the reaction Ru(C2H5)(CO)2* → Ru(C2H5)(CO)* + CO* on Ru(0001); harmonic transition-state theory on RPBE//rev-vdW-DF2; log10 of the forward rate constant in s⁻¹ (200 °C) 9.4; log10 of the forward rate constant in s⁻¹ (300 °C) 9.9; log10 of the forward rate constant in s⁻¹ (400 °C) 10.3; log10 of the backward rate constant in s⁻¹ (300 °C, per site at unit coverages) 8.7
elementary step CH3N(CH3)CH2C* → CH3N(CH3)CHC* + H* at the Al/Ni-terminated (110) surface of NiAl; harmonic transition-state theory on rev-vdW-DF2 (remark: this method missed its lab check on barriers); log10 of the forward rate constant in s⁻¹ (200 °C) 6.3; log10 of the forward rate constant in s⁻¹ (300 °C) 7.5; log10 of the forward rate constant in s⁻¹ (400 °C) 8.3; log10 of the backward rate constant in s⁻¹ (300 °C, per site at unit coverages) 6.3
SiF* → F* + Si* on Ir(111); harmonic transition-state theory on optB88-vdW//rev-vdW-DF2 (remark: the same calculation in rev-vdW-DF2 missed its lab check on barriers); log10 of the forward rate constant in s⁻¹ (200 °C) -8.2; log10 of the forward rate constant in s⁻¹ (300 °C) -4.5; log10 of the forward rate constant in s⁻¹ (400 °C) -1.9; log10 of the backward rate constant in s⁻¹ (300 °C, per site at unit coverages) 12.1
*MoOCl → *MoCl + *O over Mo(111); harmonic transition-state theory on r2SCAN+rVV10//rev-vdW-DF2 (remark: the same calculation in rev-vdW-DF2 missed its lab check on barriers); log10 of the forward rate constant in s⁻¹ (200 °C) 4.0; log10 of the forward rate constant in s⁻¹ (300 °C) 5.5; log10 of the forward rate constant in s⁻¹ (400 °C) 6.7; log10 of the backward rate constant in s⁻¹ (300 °C, per site at unit coverages) 6.6
reaction Cu(dmap)2* → Cu(CH3N(CH3)CH2CH(CH2)O)(dmap)* + H* on Al-terminated θ-CuAl2(001), dmap: 1-dimethylamino-2-propoxide; harmonic transition-state theory on RPBE//rev-vdW-DF2; log10 of the forward rate constant in s⁻¹ (200 °C) -4.8; log10 of the forward rate constant in s⁻¹ (300 °C) -1.7; log10 of the forward rate constant in s⁻¹ (400 °C) 0.4; log10 of the reaction probability per collision from the gas (300 °C) 0.0
dissociation of an adsorbed C6 chain into 2 adsorbed CCC fragments on the Rh(211) surface, chain-C6: a chain of bare carbon atoms; harmonic transition-state theory on r2SCAN+rVV10//rev-vdW-DF2 (remark: the same calculation in rev-vdW-DF2 missed its lab check on barriers; the slab's lower magnetic state isn't used); log10 of the forward rate constant in s⁻¹ (200 °C) -0.7; log10 of the forward rate constant in s⁻¹ (300 °C) 1.8; log10 of the forward rate constant in s⁻¹ (400 °C) 3.6; log10 of the backward rate constant in s⁻¹ (300 °C, per site at unit coverages) -0.1
reaction Ru(chd)* → Ru* + chd* on Ru/Si-terminated CsCl-type RuSi(110), chd: 1,3-cyclohexadiene; harmonic transition-state theory on rev-vdW-DF2 (remark: this method missed its lab check on barriers; only an estimate, as no saddle converged); log10 of the forward rate constant in s⁻¹ (200 °C) -8.1; log10 of the forward rate constant in s⁻¹ (300 °C) -4.5; log10 of the forward rate constant in s⁻¹ (400 °C) -2.0; log10 of the backward rate constant in s⁻¹ (300 °C, per site at unit coverages) 5.1
elementary step SiFI2* + * → SiI2* + F* on tetragonal WSi2(112) with Si termination; harmonic transition-state theory on r2SCAN+rVV10//rev-vdW-DF2 (remark: the same calculation in rev-vdW-DF2 missed its lab check on barriers; the surface itself rearranges); log10 of the forward rate constant in s⁻¹ (200 °C) 1.4; log10 of the forward rate constant in s⁻¹ (300 °C) 3.3; log10 of the forward rate constant in s⁻¹ (400 °C) 4.7
reaction HF* → F* + H* on Si-terminated tetragonal MoSi2(112) precovered with 14.5 F per nm², simulation cell of 1.24 nm² in the surface plane; harmonic transition-state theory on r2SCAN+rVV10//rev-vdW-DF2 (remark: the same calculation in rev-vdW-DF2 missed its lab check on clean surfaces' barriers; the surface itself rearranges; an adsorbed state may be short-lived; the layer has a lower arrangement that the search missed; the layer rearranges into a higher form than its reference, and a lower one may exist; may include a further rebuilding of the surface); log10 of the forward rate constant in s⁻¹ (200 °C) 3.6; log10 of the forward rate constant in s⁻¹ (300 °C) 5.0; log10 of the forward rate constant in s⁻¹ (400 °C) 6.0
reaction Al(Me-amd)(CH3)2* → Al(CH3)2* + Me-amd* on Al-terminated RuAl(100), Me-amd: N,N'-dimethylacetamidinate; harmonic transition-state theory on rev-vdW-DF2 (remark: this method missed its lab check on barriers); log10 of the forward rate constant in s⁻¹ (200 °C) 5.9; log10 of the forward rate constant in s⁻¹ (300 °C) 7.5; log10 of the forward rate constant in s⁻¹ (400 °C) 8.6; log10 of the backward rate constant in s⁻¹ (300 °C, per site at unit coverages) 7.0; log10 of the reaction probability per collision from the gas (300 °C) 0.0
surface reaction Al(CH3CH(CH2)CH3)3I(ads) + ScI2(ads) → Al(CH3CH(CH2)CH3)2I(ads) + Sc(CH3CH(CH2)CH3)I2(ads) on Al3Sc(111) with Al/Sc termination; harmonic transition-state theory on rev-vdW-DF2 (remark: this method missed its lab check on barriers; an adsorbate has partly split; the saddle is only one stage's, and another may be higher; the barrier may be too low, as DFT didn't follow the whole path; DFT didn't follow the whole path); log10 of the forward rate constant in s⁻¹ (200 °C, per site at unit coverages) 9.8; log10 of the forward rate constant in s⁻¹ (300 °C, per site at unit coverages) 10.2; log10 of the forward rate constant in s⁻¹ (400 °C, per site at unit coverages) 10.6; log10 of the backward rate constant in s⁻¹ (300 °C, per site at unit coverages) 2.3
*CH2OH → *HCHO + *H over Co(0001); harmonic transition-state theory on rev-vdW-DF2 (remark: this method missed its lab check on barriers); log10 of the forward rate constant in s⁻¹ (200 °C) 8.2; log10 of the forward rate constant in s⁻¹ (300 °C) 9.0; log10 of the forward rate constant in s⁻¹ (400 °C) 9.7; log10 of the backward rate constant in s⁻¹ (300 °C, per site at unit coverages) 4.0
SiH3F* dissociation to SiH3* + F* on Si-terminated RhSi(011), a MnP-type structure indexed with b < a < c; harmonic transition-state theory on r2SCAN+rVV10//rev-vdW-DF2 (remark: the same calculation in rev-vdW-DF2 missed its lab check on barriers; only an estimate, as no saddle converged); log10 of the forward rate constant in s⁻¹ (200 °C) 10.1; log10 of the forward rate constant in s⁻¹ (300 °C) 10.6; log10 of the forward rate constant in s⁻¹ (400 °C) 11.0; log10 of the backward rate constant in s⁻¹ (300 °C, per site at unit coverages) 2.1; log10 of the reaction probability per collision from the gas (300 °C) 0.0
*Mo(NH)(OH)Cl → *Mo(OH)Cl + *NH on β-Mo2N(001) (Mo/N-terminated); harmonic transition-state theory on r2SCAN+rVV10//rev-vdW-DF2 (remark: the same calculation in rev-vdW-DF2 missed its lab check on barriers; a much lower path may exist); log10 of the forward rate constant in s⁻¹ (200 °C) -1.3; log10 of the forward rate constant in s⁻¹ (300 °C) 1.1; log10 of the forward rate constant in s⁻¹ (400 °C) 2.8; log10 of the backward rate constant in s⁻¹ (300 °C, per site at unit coverages) 3.1
elementary step SiF3* → SiF2* + F* at the Co/Si-terminated (100) surface of CoSi; harmonic transition-state theory on r2SCAN+rVV10//rev-vdW-DF2 (remark: the same calculation in rev-vdW-DF2 missed its lab check on barriers; the slab's lower magnetic state isn't used); log10 of the forward rate constant in s⁻¹ (200 °C) 5.3; log10 of the forward rate constant in s⁻¹ (300 °C) 6.6; log10 of the forward rate constant in s⁻¹ (400 °C) 7.5; log10 of the backward rate constant in s⁻¹ (300 °C, per site at unit coverages) 10.9
Rh(C2H5)F3* fragmentation step giving RhF3* + C2H5* on a RhAl(110) slab with an Al/Rh mixed termination; harmonic transition-state theory on RPBE//rev-vdW-DF2; log10 of the forward rate constant in s⁻¹ (200 °C) 0.1; log10 of the forward rate constant in s⁻¹ (300 °C) 2.3; log10 of the forward rate constant in s⁻¹ (400 °C) 3.9; log10 of the backward rate constant in s⁻¹ (300 °C, per site at unit coverages) 10.0